Calculated properties

We ran LDA on Ag2AlGaTe6Zn2 (P1) and found that its volume per atom is 28.7 Å^3/atom.